Q: What does r2SCAN on HSE06 geometries give for the Ni_i–S_Si pair in diamond cubic silicon (charge +1, spin 1/2, about C1 symmetry, nucleus: S with 1 Ni at 2.22 Å and 3 Si at 2.29 to 2.49 Å, part of the defect, 2.22 Å from the atom with the most spin) (remark: the isotropic part lacks core polarization)?
A: The isotropic component of the sulfur-33 hyperfine interaction is 177 MHz and the b(³³S) [A∥ = a + 2b] is 3.37 MHz.

Q: What does HSE06 give for Fe on Ga's site next to S on O's site in β-Ga2O3 (C2/m) (charge +2, spin 5/2, on the O site with 3 Ga at a mean 1.91 Å and the Ga site with 6 O at a mean 2.00 Å, about C1 symmetry, nucleus: S with 1 O at 1.67 Å, 2 Ga at 2.25 to 2.37 Å and 1 Fe at 2.63 Å, part of the defect, 2.63 Å from the atom with the most spin) (remark: the isotropic part lacks core polarization)?
A: The isotropic component of the sulfur-33 hyperfine interaction is 12.6 MHz and the b(³³S) [A∥ = a + 2b] is 1.41 MHz.

Task: estimate the r2SCAN on HSE06 geometries result for the V_O–S_O pair in wurtzite zinc oxide (P63mc) (charge +1, spin 1/2, about Cs symmetry, nucleus: S with 4 Zn at 2.24 to 2.30 Å, part of the defect, 2.24 Å from the atom with the most spin) (remark: this charge is never the stable one; the isotropic part lacks core polarization).
Answer: isotropic component of the sulfur-33 hyperfine interaction 18.6 MHz and b(³³S) [A∥ = a + 2b] 4.98 MHz

Q: What does DD-PBE0 on HSE06 geometries give for the S_N–S_N pair in wurtzite aluminum nitride (P63mc) (charge -1, spin 1/2, about Cs symmetry, nucleus: S with 4 Al at 2.21 to 2.25 Å, part of the defect, 2.25 Å from the atom with the most spin) (remark: the isotropic part lacks core polarization)?
A: The isotropic component of the sulfur-33 hyperfine interaction is 0.33 MHz and the b(³³S) [A∥ = a + 2b] is 0.03 MHz.

Q: What does PBEsol on HSE06 geometries give for the S_O–Hf_Si pair in alpha-quartz silica (charge -1, spin 1/2, about C1 symmetry, nucleus: S with 1 Si at 2.06 Å and 1 Hf at 2.42 Å, part of the defect, 2.42 Å from the atom with the most spin) (remark: this charge is never the stable one; the isotropic part lacks core polarization)?
A: The isotropic component of the sulfur-33 hyperfine interaction is 17.2 MHz and the b(³³S) [A∥ = a + 2b] is 12.5 MHz.

Q: What does HSE06 give for the S_P–N_P pair in 3C-gallium phosphide (charge 0, spin 1/2, about Cs symmetry, nucleus: S with 4 Ga at 2.40 to 2.59 Å, part of the defect, 2.59 Å from the atom with the most spin) (remark: this charge is never the stable one; the isotropic part lacks core polarization)?
A: The isotropic component of the sulfur-33 hyperfine interaction is 86.3 MHz and the b(³³S) [A∥ = a + 2b] is 2.39 MHz.

Q: What does PBEsol on HSE06 geometries give for the S_P–O_P pair in zinc-blende indium phosphide (F-43m) (charge +1, spin 1/2, about Cs symmetry, nucleus: S with 4 In at 2.63 to 2.72 Å, part of the defect, 2.72 Å from the atom with the most spin) (remark: this charge is never the stable one; the isotropic part lacks core polarization)?
A: The isotropic component of the sulfur-33 hyperfine interaction is 12.3 MHz and the b(³³S) [A∥ = a + 2b] is 1.93 MHz.

Task: estimate the r2SCAN on HSE06 geometries result for the S_As–Ga_As pair in cubic gallium arsenide (charge +1, spin 1, about Cs symmetry, nucleus: S with 4 Ga at 2.44 to 2.50 Å, part of the defect, 4.03 Å from the atom with the most spin) (remark: the ground state is unsure; the isotropic part lacks core polarization).
Answer: isotropic component of the sulfur-33 hyperfine interaction -0.34 MHz and b(³³S) [A∥ = a + 2b] 0.24 MHz

Q: What does PBEsol on HSE06 geometries give for Al on Hf's site next to S on O's site in monoclinic HfO2 (P21/c) (charge 0, spin 1/2, on the O site with 3 Hf at a mean 2.08 Å, about C1 symmetry, nucleus: S with 1 Al at 2.25 Å, 1 O at 2.28 Å and 3 Hf at 2.56 to 3.02 Å, part of the defect and with the most spin) (remark: this charge is never the stable one; the isotropic part lacks core polarization)?
A: The isotropic component of the sulfur-33 hyperfine interaction is 50.4 MHz and the b(³³S) [A∥ = a + 2b] is 44.3 MHz.